DFT results

crystal  symmetry  method  remark  calculated bandgap [eV]
DyMn2Si2  I4/mmm  WC  -  0.00
KRbRuS2Cl4  I-4m2  hybrid DFT (HSE06)  -  1.29
CuNCO  P21/m  r²SCAN+D3(BJ)  -  3.09
TaAu2  P6/mmm  sX-LDA  -  0.00
AgAsCaSr  F-43m  hybrid DFT (HSE06)  -  0.17
CaInLa2O  P4/mmm  HISS  -  0.00
Mo2P3  P-6m2  hybrid DFT (HSE06)  -  0.00
AgAsAuBa2P  Cm  hybrid DFT (HSE06)  doubtful  0.22